Q: What does HSE06 give for LaMo2Si2C [P4/mmm]?
A: The bulk modulus B is 183 GPa.

Task: estimate the SevenNet-l3i5 (machine-learned potential) result for Sr3Pd4Bi2Sb2 [P-3m1].
Answer: bulk modulus B 55 GPa

Task: estimate the EAM (force field) result for CoPtCu [P4mm].
Answer: bulk modulus B 178 GPa

Q: What does SevenNet-0 (machine-learned potential) give for MgIn3Ga2O8 [Imm2]?
A: The bulk modulus B is 137 GPa.

Task: estimate the MACE-MPA-0 (machine-learned potential) result for PtNiSb4 [P2/m].
Answer: bulk modulus B 95 GPa

Q: What does PET-OMAD-S+D3(BJ) (machine-learned potential) give for Cu2SnBr6 [R-3]?
A: The bulk modulus B is 25 GPa.

Q: What does PBEsol give for Hf10Ga6C [P-31m]?
A: The bulk modulus B is 134 GPa.

Task: estimate the PBEsol result for La2PdGe2 [C2/m].
Answer: bulk modulus B 70 GPa

Q: What does SevenNet-0 (machine-learned potential) give for FeNi5Pt [Imm2]?
A: The bulk modulus B is 235 GPa.

Task: estimate the vdW-DF2 result for RhPCl2 [P3m1].
Answer: bulk modulus B 36 GPa

Task: estimate the PBEsol result for Mg3Si2 [P4_32_12].
Answer: bulk modulus B 59 GPa

Q: What does r2SCAN+D3(BJ) give for TlCl3 (thallic chloride) [C2/m]?
A: The bulk modulus B is 15 GPa.